Simulation summary

Within revPBE0, Ag2ZnSiSTe3 (space group Cm) is found to have an average volume per atom of 28.2 Å³/atom. RbLiMoO₄ (space group P31c, trigonal) was studied in MACE-MPA-0+D3(BJ) (machine-learned potential), where its average volume per atom equals 18.3 Å³/atom. BaAg₂MnS₄ (space group I222, orthorhombic) was studied in PBEsol, where its average volume per atom equals 21.5 Å³/atom. HfOI2 (space group R3m) (at 1 GPa) was studied in rev-vdW-DF2, where its average volume per atom equals 23.1 Å³/atom.